Simulation summary

formula	system	functional	remark	result
sinoite (disilicon dinitride oxide)	Fe interstitial	DD-RSH-CAM	a lower state may be missing; this method missed its lab check on levels	zero-phonon line energy E_ZPL for capture of a hole by the defect with charge +1 4.30 eV; reorganization energy for hole capture by the q = +1 defect 0.80 eV; mean phonon energy ħω for hole capture at q = +1 87 meV; HR factor S, lower limit (h⁺ capture, charge state +1) 9.2; classical barrier height E_b for nonradiative h⁺ capture at q = +1 3.85 eV; photoluminescence peak energy for radiative recombination of a valence-band hole with the defect in charge state +1 3.50 eV
F solute at the bcc Mo Σ13 (431)[-111] STGB	interstitial impurity, 0.99 impurity atoms per nm²	PBEsol + Landauer transport	the same calculation in r2SCAN missed its lab check on pure metals' clean boundaries; may not be converged	RA_doped − RA_clean 0.066 fΩ m²; area-specific resistance 0.836 fΩ m²; mean reflection coefficient for electrons 50.7 %; Landauer G/A 0.6058 ×10¹⁵ S/m²
amorphous Si3N4 with 4.3 F and 4.3 NH per nm²	etch step (*N)SiF3 + H2O(g) → *NH + SiF3(OH)(g) (H2O breaking the last Si-N back bond; once the site has reacted with 2 HF), at the Si that starts bonded to F at 1.57, F at 1.57, F at 1.58 and N at 1.68 Å, whose 1.68 Å bond breaks, 1.16 nm² cell	transition-state theory on RPBE//r²SCAN+rVV10	r2SCAN+rVV10 missed its lab check on barriers; a higher saddle may lie on the way; its edge-sharing tetrahedra may be unusually reactive; one patch of a glass that a learned potential made; one site of one small amorphous model; the reference surface relaxed to a lower form; the surface is metastable, as it has a lower form	base-10 logarithm of the reaction rate in s⁻¹ per unoccupied site, starting from the gaseous reactant at 1 Torr and 25 °C -15.9; base-10 logarithm of the reaction rate in s⁻¹ per unoccupied site, starting from the gaseous reactant at 1 Torr and 250 °C -8.4; base-10 logarithm of the reaction rate in s⁻¹ per unoccupied site, starting from the gaseous reactant at 1 Torr and 600 °C -4.2; log10 of the rate constant in s⁻¹ for reaction from the adsorbed state at 25 °C -8.1
Σ7 (41-50)[0001] symmetric tilt grain boundary in hcp Ru	-	r2SCAN	-	shortest Ru-Ru contact 2.41 Å